First-principles data

| formula | symmetry | case | functional | result |
|---|---|---|---|---|
| ordered Hf0.5Zr0.5O2 | P-4m2 | +3% uniaxial strain along [110] | DFT-PBE | strain energy per atom 12.30 meV per atom; applied uniaxial stress (σ > 0 for tension) 11.81 GPa |
| Sn2GeSiO8 | Cmmm | +1.5% uniaxial strain along [010], other dimensions held | DFT-PBEsol | strain energy per atom 2.956 meV per atom; applied uniaxial stress (σ > 0 for tension) 6.491 GPa |
| ordered Ge0.75Sn0.25 | P-3m1 | +0.8% biaxial strain in the (0001) plane | SevenNet-l3i5 (machine-learned potential) | strain energy per atom 0.792 meV per atom; average in-plane stress (tensile positive) 0.607 GPa |
| TaNbVN3 | P3m1 | +2.4% biaxial strain in the (0001) plane | SevenNet-0 (machine-learned potential) | strain energy per atom 24.68 meV per atom; average in-plane stress (tensile positive) 14.76 GPa |
| BaCrSb2 | I4/mmm | -0.75% uniaxial strain along [001] | SevenNet-0 (machine-learned potential) | strain energy per atom 0.171 meV per atom; applied uniaxial stress (σ > 0 for tension) -0.243 GPa |
| Na5CoSO2 | P4/mmm | -1.5% biaxial strain in the (001) plane | MACE-MPA-0 (machine-learned potential) | strain energy per atom 1.952 meV per atom; average in-plane stress (tensile positive) -1.089 GPa |
| TiCoSi | P-62m | +1.5% uniaxial strain along [0001] | PET-OMat-S (machine-learned potential) | strain energy per atom 1.484 meV per atom; applied uniaxial stress (σ > 0 for tension) 2.423 GPa |
| Cd3Zn2O5 | R-3m | +2% uniaxial strain along [0001], other dimensions held | DFT-PBE | strain energy per atom 3.346 meV per atom; applied uniaxial stress (σ > 0 for tension) 4.365 GPa |
| In7NP6 | Imm2 | +1.2% shear strain between [010] and [001] | DFT (LDA) | strain energy per atom 0.490 meV per atom; shear component of the stress tensor 0.558 GPa |
| CdZn2S3 | R3 | -1% biaxial strain in the (0001) plane | Stillinger-Weber (force field) | strain energy per atom 2.110 meV per atom; average in-plane stress (tensile positive) -1.570 GPa |
| LiScAs2O7 | C2 | +2.4% uniaxial strain along [100] | PET-OMAD-S (machine-learned potential) | strain energy per atom 2.133 meV per atom; applied uniaxial stress (σ > 0 for tension) 2.262 GPa |
| YGaAl2N4 | C2/m | +0.5% uniaxial strain along [100] | PET-MAD-S 1.6 (machine-learned potential) | strain energy per atom 0.316 meV per atom; applied uniaxial stress (σ > 0 for tension) 2.000 GPa |
| Ti4MoC5 | R-3m | +0.5% uniaxial strain along [0001] | PET-MAD-S 1.6 (machine-learned potential) | strain energy per atom 0.266 meV per atom; applied uniaxial stress (σ > 0 for tension) 1.750 GPa |
| cubic cesium iodide | - | -3.6% biaxial strain in the (110) plane, other dimensions held | DFT-PBEsol | strain energy per atom 13.95 meV per atom; average in-plane stress (tensile positive) -1.466 GPa |
| ordered Sn0.5Si0.5O2 | P21 | +3% biaxial strain in the (001) plane | MACE-MPA-0+D3(BJ) (machine-learned potential) | strain energy per atom 3.824 meV per atom; average in-plane stress (tensile positive) 1.190 GPa |
| cubic zinc telluride | - | +1.6% biaxial strain in the (001) plane, other dimensions held | bond-order (force field) | strain energy per atom 5.176 meV per atom; average in-plane stress (tensile positive) 1.784 GPa |